Computed values

LiRhSbSc (space group F-43m) was studied in GGA-PBEsol, where its min. optical phonon freq. at Γ (imag. as negative) equals 160.7 cm^-1.

silicon monotelluride (SiTe) (space group Cmc2_1) (uniaxially strained by -0.75% along [001]) was studied in LDA (remark: doubtful: the gap is so narrow that the bands may be inverted), where its reciprocal of the direction-averaged inverse hole effective mass equals 0.430 m0.

ReS2Te2W (space group Cm) (at a pressure of 4 GPa) was studied in HISS (remark: doubtful: the result may owe much to the strain of another method's geometry), where its density of electronic states g(E) within roughly 0.4 eV on either side of the Fermi level equals 0.107 states/eV per atom.

Within PET-OMat-S (machine-learned potential), TiRe2S4Se2 (space group P3m1) (remark: doubtful: it includes the strain energy of another functional's geometry) is found to have a formation energy per atom of -0.49 eV/atom.

BiCa2O6Pb (space group R3) (biaxially strained by -0.5% in the (10-10) plane) was studied in r²SCAN, where its density of electronic states g(E) within roughly 0.2 eV on either side of the Fermi level equals 0.188 states/eV per atom, its strain-induced change in total energy equals 0.507 meV atom⁻¹ and its avg. in-plane stress (+ = tension) equals -0.871 GPa.

Within r²SCAN, AgAu (space group I4_1/amd) (I41/amd before relaxation) is found to have a unit cell dimension a of 4.139 Å, a c-axis length of 8.129 Å, a volumetric mass density of 14.54 g cm⁻³, an average nearest-neighbour interatomic distance of 2.900 Å and a minimum pair distance r_min around Au sites of 2.900 Å.

Within GGA-PBEsol, Ni3AgPb2Bi (space group Cm) (on the lattice of Ni3AgSn2Bi) is found to have a density of electronic states g(E) within roughly 0.2 eV on either side of the Fermi level of 0.530 states/eV per atom.

K2NaLaF6 (space group I4/m) was studied in GGA-PBEsol (remark: doubtful), where its reciprocal of the direction-averaged inverse hole effective mass equals 3.903 m0.